Calculated properties

NaTbS$_{2}$ (R$\bar{3}$m, rhombohedral)
functional: HISS
largest spin moment on one atom: 5.984 μB

PbFCl-type PbFI, isolated sheet, 1L
functional: rev-vdW-DF2
calculated band gap: 2.26 eV

terbium hexaboride (Pm$\bar{3}$m, cubic), lanthanum substitutional on terbium (La$_{Tb}$), site fraction 1/4
functional: PBEsol
spin polarisation near the Fermi level: -85.71 %
net spin moment of the cell: 16.65 μB
largest spin moment on one atom: 5.627 μB

Ti$_{2}$Rh (I4/mmm, tetragonal), niobium substitutional on titanium (Nb$_{Ti}$), doped with 2.78% niobium
functional: LDA
density of states within about 0.4 eV of the Fermi level: 0.665 states/eV per atom

Ag6GeSO8 (I41/amd), Pb substituting for Ag (4-fold site), 1 in 12
functional: HSE06
remark: doubtful: it includes the strain energy of another functional's geometry
substitution energy: -1.18 eV

BaCa$_{3}$Pt$_{6}$Cu$_{2}$ (R3m, rhombohedral)
functional: r²SCAN
density: 11.48 g/cm³
mean distance to the nearest neighbour: 2.772 Å
lattice constant a: 5.537 Å
lattice constant c: 25.41 Å
mean distance from Ca to its 16 nearest neighbours: 3.205 Å
mean distance from Ba to its 16 nearest neighbours: 3.244 Å

RbNaMg$_{2}$P$_{2}$ (P4mm, tetragonal), neutral vacant phosphorus site (Va$_{P}$) (site 1 of 2), supercell of 24 atoms
functional: DD-RSH-CAM
remark: doubtful
calculated widest gap near the Fermi level: 0.734 eV
net spin moment of the cell: 0.500 μB
largest spin moment on one atom: 0.009 μB

RuNiGaAl (Pmmm)
functional: N12
bulk modulus: 201 GPa

CsRbNp$_{2}$Cu$_{2}$S$_{6}$ (Amm2, orthorhombic)
functional: HSE06
magnetic moment: 0.50 μB/atom

MgCd$_{2}$Sn$_{2}$Se$_{5}$ (R3m, rhombohedral), (11$\bar{2}$0)-oriented surface, 6.1 Å thin film
functional: HSE06
remark: doubtful
calculated band gap: 0.24 eV

Cu$_{2}$SnTe$_{3}$ (Cm, monoclinic), bismuth substitutional on copper (Bi$_{Cu}$), site fraction 1/10
functional: r²SCAN
substitution energy: 1.69 eV

Fe$_{2}$CoNi (R3m, rhombohedral), (11$\bar{2}$0)-oriented surface, 3.7 Å thin film
functional: r²SCAN
density of states within about 0.2 eV of the Fermi level: 0.738 states/eV per atom
spin polarisation near the Fermi level: -62.39 %
largest spin moment on one atom: 3.176 μB

In$_{5}$Al$_{3}$As$_{8}$ (Pm, monoclinic), neutral vacant aluminum site (Va$_{Al}$) (site 3 of 3), supercell of 32 atoms
functional: PBEsol
calculated widest gap near the Fermi level: 0.222 eV
calculated gap between filled and empty levels: 0.000 eV

CrTi2ZrN4 (R3m), (11-20) surface, 4.6 Å film
functional: BLYP
magnetic moment: 0.07 μB/atom

Sc5AuCu4 (P4/mmm)
functional: optB88-vdW
density of states within about 0.2 eV of the Fermi level: 0.738 states/eV per atom

Cu5Si2S7 (P1), Cd substituting for Cu (site 3 of 3), 1 in 10
functional: r²SCAN
substitution energy: -0.54 eV

MgScPt (P31m, trigonal), silver substitutional on magnesium (Ag$_{Mg}$), site fraction 1/9
functional: HSE06
substitution energy: 0.57 eV

ScBi$_{3}$S$_{6}$ (P2$_{1}$/m, monoclinic), (001)-oriented surface, 11.0 Å thin film
functional: HSEsol+SOC
remark: doubtful: it includes the strain energy of another functional's geometry
surface energy: 0.22 J/m2

NbMoS$_{3}$Se (Pm, monoclinic), isolated sheet, 4L
functional: HSE03
calculated band gap: 0.00 eV

TiNbV (P4/nmm), neutral Nb vacancy, 24-atom cell, from the pure elements
functional: HSE06
remark: doubtful: it includes the strain energy of another functional's geometry
formation energy: 2.43 eV

LaPdGa (P$\bar{6}$m2, hexagonal), neutral native palladium interstitial (Pd$_{i}$), supercell of 36 atoms
functional: r²SCAN
density of states within about 0.4 eV of the Fermi level: 0.697 states/eV per atom

InAl$_{2}$As$_{2}$Sb (P3m1, trigonal), neutral vacant antimony site (Va$_{Sb}$) (next to 4 In), supercell of 48 atoms
functional: PBEsol
remark: doubtful: the moment doesn't fit the electron count, so bands are partly filled on this k-mesh
calculated gap between filled and empty levels: 0.000 eV

SrRhCoSn2 (P4/nmm)
functional: HISS
calculated band gap: 0.00 eV

MgTaRu$_{2}$ (Fm$\bar{3}$m, cubic), hafnium substitutional on tantalum (Hf$_{Ta}$), doped with 25% hafnium
functional: LAK
remark: doubtful: differences from other cells or methods may come from unequal k-meshes, smearings or other settings
density of states within about 0.4 eV of the Fermi level: 0.788 states/eV per atom

Cd2ZrO4 (P4322)
functional: MACE-MPA-0 (machine-learned potential)
shear modulus (Hill average): 37.23 GPa
Young's modulus (Hill average): 101.5 GPa
elastic constant C11: 183.1 GPa
elastic constant C12: 85.98 GPa
elastic constant C13: 105.8 GPa
elastic constant C33: 149.8 GPa

Co$_{2}$ZnAl$_{3}$ (P4/mmm, tetragonal)
functional: PBEsol
bulk modulus: 134 GPa

hexagonal Hf₃Zr₃AlBi₂ intermetallic (P6̄2m)
functional: HSE06
density of states within about 0.4 eV of the Fermi level: 0.245 states/eV per atom

MgRh$_{2}$Al (P4/mmm, tetragonal), (110)-oriented surface, 10.6 Å thin film
functional: r²SCAN
mean distance to the nearest neighbour: 2.561 Å
distance between the film's outermost nuclei: 8.799 Å
shortest distance between two atoms: 2.510 Å

Sc$_{2}$Hf$_{3}$N$_{4}$ (P$\bar{3}$m1, trigonal)
functional: PET-OMAD-S (machine-learned potential)
elastic constant C44: 110.4 GPa
Poisson's ratio (Hill average): 0.239
longitudinal speed of sound in a polycrystal: 5.975 km/s
transverse speed of sound in a polycrystal: 3.501 km/s
elastic Debye temperature: 497.9 K

ZrNbMn$_{2}$ (P4/mmm, tetragonal)
functional: PBEsol
volume: 14.7 Å³/atom

TaTe$_{5}$ (Cmcm, orthorhombic), neutral vacant tellurium site (Va$_{Te}$) (6-fold site), supercell of 36 atoms
functional: rVV10
density of states within about 0.4 eV of the Fermi level: 0.504 states/eV per atom

rhombohedral germanium telluride
functional: HSE06
calculated widest gap near the Fermi level: 0.729 eV
calculated gap between filled and empty levels: 0.729 eV
measured: optical gap 0.5 eV